Within HSE06 with spin-orbit coupling, Ca5 Ge3 O11 [P-1, no. 2] is found to have a difference between the direct and fundamental band gaps (HSE06+SOC) of 0.00 eV and a decrease in the HSE06 bandgap on including SOC of 0.00 eV.